Q: What does r2SCAN ΔSCF give for an In atom (with a share of the trapped electrons; neighbours O at 2.13, 2.19 and 2.28 Å; nearest metal Ga at 3.42 Å; 2.4 Å from the defect) at interstitial H (charge -1; as a hydroxyl; nearest metals In at 2.4 Å, Ga at 2.4 Å, Ga at 2.5 Å, Ga at 2.8 Å and Ga at 3.1 Å) in amorphous indium gallium oxide with an atomic In:Ga ratio of 1:1 (remark: not checked against measurements; a learned potential made the glass; it may ionize in a larger cell; metals trap two of the electrons, and in HSE06 such forms are almost never as stable as charge +1; without the cell's charged background, about 0.2 eV higher per unit of positive charge)?
A: The In 3d core-level binding energy shift relative to the In average in the defect-free film is -1.00 eV.

Q: What does hybrid DFT (HSE06) give for O interstitial in amorphous Ga-Zn-O (Ga:Zn = 2:1) (at a site where it rests at charge 0 as a peroxide ion, with O bonded to Ga at 1.90 Å, and O bonded to Zn at 2.05 Å, Zn at 2.08 Å, Ga at 2.19 Å) (remark: a learned potential made the glass; not checked against measurements, and a related check on crystals missed; one site in one model; includes a lasting rearrangement of the glass)?
A: The (0/-2) CTL above the VBM is 1.87 eV.

Task: estimate the DFT-PBEsol result for Cu substituting for Al at the NiAl(110)/Ta-terminated WC-type TaN(0001) coincidence interface (one solute atom per 1.51 nm², matched at 13:20 surface cells, rotated by 16.1°, TaN strained by 1.5% and -0.6%) (remark: not checked against measurements; an idealized interface, with no sites tried inside the TaN).
Answer: ΔE_seg for the lowest-energy segregation site, bulk NiAl substitutional reference (negative = attractive) -0.53 eV

Task: estimate the optB88-vdW//rev-vdW-DF2 result for Zr(C2H4)Cl3 on the Al-terminated (110) surface of D0₂₃ ZrAl3 (remark: the same calculation in rev-vdW-DF2 missed its lab check).
Answer: formation energy relative to Zr(s), CH4(g), HCl(g) and H2(g) -5.13 eV

Q: What does ωB97M-V/C-PCM//B3LYP-D4 give for the aqueous Sc(OH)F(H2O)-NHSc(OH)2(H2O) + H3PO4 reaction (Sc–N cleavage, ScN cluster model) (3 further explicit waters, etchant at 1 mol/L, a path on which the metal first binds the new group) (remark: this method missed its lab check; the change with temperature is unreliable; the metal has fewer neighbors than in many solids, so may react far more easily than its film; the metal may hold too few waters; ωB97M-V's barriers on metals are below measured ones; forms with a further bridge, which can be much lower, were left out)?
A: The log10 of the per-bond transition state theory rate in s⁻¹ at 80 °C in 1 M etchant is 4.6 and the log10 of the per-bond transition state theory rate in s⁻¹ at 160 °C in 1 M etchant is 6.1.

Task: estimate the G0W0@ωB97X-D3(BJ)//ωB97X-D3(BJ) result for gaseous GeMe2(NH2)2 (name: diaminodimethylgermane) (remark: not checked against measurements).
Answer: negative of the energy of occupied level 11 relative to vacuum, counted from the highest, degenerate levels grouped 22.2 eV, negative of the energy of occupied level 12 relative to vacuum, counted from the highest, degenerate levels grouped 22.7 eV, negative of the energy of occupied level 13 relative to vacuum, counted from the highest, degenerate levels grouped 25.9 eV and negative of the energy of occupied level 14 relative to vacuum, counted from the highest, degenerate levels grouped 26.4 eV

Q: What does LAK on r2SCAN geometries give for an O atom (bonded to 3 In and 1 Ga at 1.93 to 2.34 Å) in amorphous In-Ga oxide (In:Ga = 2:1) (defect-free, quenched sample 4) (remark: such values missed their lab check; a learned potential made the glass)?
A: The ¹⁷O C_Q is -0.96 MHz.

Task: estimate the LAK ΔSCF on r2SCAN geometries result for an O atom (neighbours Zn at 1.93 Å (which has 4 O), Zn at 2.10 Å (4 O), In at 2.13 Å (5 O), In at 2.42 Å (4 O); 3.05 Å from the defect) at an O vacancy with one H 2.5 Å away (charge -1; as H on metal; the missing O was bonded to 2 In and 2 Zn; the metals nearest to the vacant site are In at 1.6 Å, In at 1.9 Å, In at 2.5 Å, Zn at 2.5 Å and Zn at 2.8 Å) in a-InGaZnO (In:Ga:Zn = 5:1:6) (remark: not checked against measurements; a learned potential made the glass; it may ionize in a larger cell; metals trap two of the electrons, and in HSE06 such forms are almost never as stable as charge +1; includes a lasting rearrangement of the glass; without the cell's charged background, about 0.2 eV higher per unit of positive charge).
Answer: O 1s core-level binding energy shift relative to the O average in the defect-free film -0.52 eV